Task: estimate the ωB97M-V//ωB97X-D3(BJ) result for the ligand-exchange pathway from VOCl3 + SiH2I2 to VOCl2I + SiH2ClI in the gas phase (remark: not checked against measurements).
Answer: activation enthalpy at 298 K relative to the separated reactants on the singlet surface 96.5 kJ/mol

Task: estimate the DFT (r2SCAN) result for Cu substituting for Sc at the coincidence interface of Al3Sc(111) with Ta-terminated WC-type TaN(0001) (substituting for Sc 1.4 Å from the interface plane, one solute atom per 0.87 nm², matched at 1:4 surface cells, rotated by 0°, TaN strained by -1.6% and -1.6%) (remark: not checked against measurements; an idealized interface, with no sites tried inside the TaN).
Answer: ΔE_seg from a substitutional site in bulk Al3Sc (negative = attractive) -0.62 eV

Task: estimate the hybrid DFT (HSE06) result for Hf substituting for Si close to the interface of SiO2 with the polar 4H-SiC surfaces (2.5 Å into the amorphous SiO2 from interface 2, the C face, (000-1), of 4H-SiC against SiO2, at a site bonded to 1 C + 3 O, Fermi level at the VBM of 4H-SiC, against hcp Hf and Si) (remark: one site in one model; includes a wider rearrangement of the stack; its rebonding leaves an atom further out short of a bond; a hybrid's energy for a metal is a doubtful reference; not checked against measurements).
Answer: E_f (q = +2) -1.39 eV, E_f (q = +1) -1.43 eV, E_f (q = 0) 0.25 eV, E_f (q = -1) 1.58 eV and E_f (q = -2) 4.11 eV

Task: estimate the DFT (PBEsol) result for the band of the O-H stretch of weakly hydrogen-bonded OH bonded to Si (the higher in wavenumber of 2 such; 3 modes per cell) at the reacting site before the step O-H* + Hf(OMe)4 → O-Hf(OMe)3* + MeOH on α-cristobalite SiO2(101) with 4.9 single silanols per nm² (1.6 nm² cell) (remark: not checked against measurements; rough, from few k-points).
Answer: IR intensity per cell summed over both in-plane directions 1200 km/mol

Task: estimate the PBEsol (partly with r²SCAN force constants) + T-matrix result for a Sr atom occupying an In lattice site (Sr_In) in zinc indium gallium oxide (ZnInGaO4) (R3m, #160) (ordered model, charge -1) (remark: not checked against measurements; the defect's scattering is probably a little low; a charged defect's resonance can depend on the cell's size; the real, disordered material conducts heat much less well).
Answer: frequency of the lowest phonon-scattering resonance, sharp or broad, determined from scattering phase shifts 1.9 THz

Q: What does HSE06 on r²SCAN geometries give for an O atom (bonded to 3 In; 2.66 Å from the defect) at interstitial H (charge +1; as a hydroxyl; nearest metals Zn at 2.5 Å, In at 2.6 Å, In at 2.6 Å, In at 3.0 Å and Zn at 3.2 Å) in amorphous In-Zn mixed oxide with a molar In-to-Zn ratio of 5:1 (remark: such values missed their lab check; a learned potential made the glass)?
A: The C_Q(¹⁷O) is 5.42 MHz.

Task: estimate the ωB97X-D3(BJ) result for the gas-phase reaction TiH2F2 + H2 → TiH3F + HF.
Answer: ΔSr(T = 298 K, P = 1 bar) 17.7 J/(mol K) and zero-point energy correction to the reaction enthalpy 6.1 kJ/mol

Q: What does rev-vdW-DF2 give for CH3OH on Cp-precovered Ir(111) (1.9 Cp/nm²) (1.61 nm² cell) (remark: the layer has a lower arrangement that the search missed)?
A: The total net Bader charge summed over the adsorbate atoms is -0.07 e, the change in work function due to adsorption is 0.12 eV and the highest harmonic vibrational frequency of the adsorbate is 3318 cm-1.

Task: estimate the LAK ΔSCF on r²SCAN geometries result for a Pt atom (bonded to 9 Pt at 2.77 to 3.06 Å and 2 Hf at 2.88 to 3.15 Å; 2.9 Å from the defect's centre; 0.3 Å outside the electrode's outer plane) at H on O's site (1.9 Å into the amorphous HfO2 from the electrode's outer plane) in a stack of amorphous HfO2 between Pt(111) electrodes (remark: atoms' shifts narrowly missed their lab check; one small model of the interface; the stack has a lower, rebuilt form; includes a wider rearrangement of the stack; atoms move off their sites).
Answer: ΔEB(Pt 4f) relative to the electrode-interior average without the defect 0.07 eV

Q: What does DFT (LDA) give for polar orthorhombic (Pca21) ZrO2 with Ge on 3.12% of the cation sites and Ti on 3.12% of the cation sites (stress-free, one quasi-random Zr30GeTiO64 cell, uniform polarization reversal with oxygen crossing the cation planes, through Pbcm) (remark: the same calculation in r2SCAN+rVV10 missed its lab check; real films switch at far lower fields)?
A: The intrinsic coercive field from the maximum slope of the switching path, forward is 14.9 MV/cm and the intrinsic coercive field from max. dE/dP along the path, backward switching is 14.8 MV/cm.

Q: What does DFT (r2SCAN) give for interstitial C at the coincidence interface of C54 TiSi2(001) with Si-terminated 3C-SiC(111) (one solute atom per 0.59 nm², matched at 3:7 surface cells, rotated by 10.7°, SiC strained by 1.6% and 1%, with a the shortest axis and c the longest) (remark: this method missed its lab check; an idealized interface, with no sites tried inside the SiC; on the faces it's nearly two separate defects)?
A: The Rice-Wang embrittlement energy per solute atom, signed negative for embrittlers and positive for cohesion enhancers, solute ending up on the TiSi2 fracture surface is -0.33 eV and the change in ideal work of separation per unit area on solute segregation, solute remaining on the TiSi2 surface is -0.09 J m⁻².

Task: estimate the hybrid DFT (HSE06) result for the C–Ge complex (C_O–Ge_Ga) in beta-Ga2O3 (C2/m, #12) (in its lowest form at each charge) (remark: not checked against measurements).
Answer: minimum eigenvalue of the elastic dipole tensor P(q = -1), electron chemical potential at the VBM (positive for a defect that expands the host) 7.2 eV, intermediate principal value of the elastic dipole tensor (positive = expansive) for charge state -1, Fermi level at the VBM 7.8 eV and highest principal component of the elastic dipole tensor, P_max (charge state -1, Fermi level at the valence band maximum, positive for expansion of the host) 10.8 eV